Simulation summary

LiEu4(CN2)3I3 (P63/mmc), (11-21) surface, ending in N over Eu2I and, on the other side, ending in N over I; r²SCAN; γ_avg 0.58 J/m^2; mean tensile surface stress averaged over in-plane directions 0.0 N/m
TlSbP2Se6 (P21), Se vacancy (VSe), site 2a: 0.09 0.7 0.23; HSE06 (remark: further charges may be stable); trap level Et − Ev (0/2+) 0.27 eV; trap depth Ec − Et (0/2+) 1.81 eV
double perovskite Sr2DyNbO6, Zr incorporated on the Dy sublattice (ZrDy); r2SCAN with HSE06 band edges (remark: further charges may be stable; 4f levels left out); trap level Et − Ev (0/1+) 4.34 eV; trap depth Ec − Et (0/1+) 0.53 eV
calcium metasilicate-walstromite, Si interstitial (Si_i); r2SCAN with HSE06 band edges; trap level Et − Ev (2+/4+) 2.88 eV; trap depth Ec − Et (2+/4+) 3.72 eV; trap level Et − Ev (0/2+) 4.58 eV; trap depth Ec − Et (0/2+) 2.02 eV; trap level Et − Ev (1-/0) 4.75 eV; trap depth Ec − Et (1-/0) 1.84 eV